Computed values

freestanding nanosheet of polar Pmn2_1-phase HfO2 with (011) faces and 5 cation layers, indexed on a 3.4 × 5.1 × 3.8 Å cell, with 4 H2O taken up on each face per 43 Å² cell, faces named by its polarization as cut
functional: PBEsol on r2SCAN+rVV10 geometries
remark: the same calculation in r2SCAN+rVV10 missed its lab check; the film left that phase as it relaxed, and what it became depends on the search; rough, as the bare film leaves this phase
energy change from the bare film (per H2O taken up, negative if favorable): -1.109 eV

hydroxylated monoclinic ZrO2(-111), with 4.5 bridging OH per nm², reaction OH* + MeSO3H → O3SMe* + H2O (surface group's replacement), 1.33 nm² cell
functional: r2SCAN+rVV10
remark: the product isn't quite the equation's
zero-point correction to the reaction energy (from the separated reactants to the separated products): -0.05 eV

interstitial H near the interface of amorphous HfO2 on amorphous InGaZn4O7, 2.7 Å into the amorphous HfO2 from interface 1, bonded to 1 O at charge +1, bonded to 1 Ga + 1 Zn at charge -1
functional: HSE06 hybrid DFT
remark: one site in one model; a metastable level; its depth differs with its charge; this method missed its lab check; includes rebonding
vertical level above valence band of amorphous InGaZn4O7 (charge -1 to 0): 0.39 eV
relaxation energy after the vertical transition (charge -1 to 0): 0.87 eV
mass-weighted displacement ΔQ between the charge states (0/-1): 9.6 amu^½ Å

ZnInGaO4 [R3m], Si substitutional on Ga (Si_{Ga}), ordered model, charge +1, no free-carrier scattering, averaged over directions
functional: HSE06 (partly with r2SCAN force constants) + T-matrix and Boltzmann transport
remark: the same calculation in r2SCAN missed its lab check on dopants that give free carriers; the defect's scattering is probably a little low; the real, disordered material conducts heat much less well
lattice thermal conductivity at 300 K (1e17 defects/cm³): 25.4 W/(m K)
lattice thermal conductivity at 300 K (1e18 defects/cm³): 25.4 W/(m K)
lattice thermal conductivity at 300 K (1e19 defects/cm³): 25.2 W/(m K)
lattice thermal conductivity at 300 K (1e20 defects/cm³): 24.0 W/(m K)
lattice thermal conductivity at 300 K (1e21 defects/cm³): 18.4 W/(m K)

D022 Al3Ta [I4/mmm], (101) top surface, current in that plane and perpendicular to [010], single crystal with fully diffuse surfaces, D022 structure
functional: r2SCAN + a Boltzmann size-effect model
remark: not checked against measurements; its bulk resistivity comes from a calculation that missed its lab check
thin-film resistivity at 295 K (5 nm thick): 76.3 μΩ cm
thin-film resistivity at 295 K (10 nm thick): 54.1 μΩ cm
thin-film resistivity at 295 K (20 nm thick): 40.9 μΩ cm

Σ61 (11 1 0)[001] symmetric tilt grain boundary in bcc Ta
functional: r2SCAN + Landauer transport
remark: this method missed its lab check
specific resistance: 0.324 fΩ m²
mean electron reflection probability: 36.4 %
Landauer conductance per area: 1.125 ×10¹⁵ S/m²

a-Al2O3 (7.2 OH/nm²), Si atom (in C2H6ClSi; bonded to 2 C and Cl, and to O of the surface) of reacted SiMe2Cl2 (split into C2H6ClSi (on O) and Cl (with no bond to the surface)), coverage 0.90 per nm²
functional: PBEsol ΔSCF on r2SCAN+rVV10 geometries
remark: its lab check passed, but had no case like this; one small patch, and a learned potential made the glass; the surface is metastable, as it has a lower form; other products may be lower
core-level Si 2p3/2 binding energy (from the vacuum level of the adsorbate-free surface, calibrated to one measured line): 107.05 eV

Ti(NH)F4 adsorbed on the N/Ti termination of TiN(100)
functional: rev-vdW-DF2
remark: this method missed its lab check
formation energy (against Ti(s), HF(g), NH3(g) and H2(g)): -8.95 eV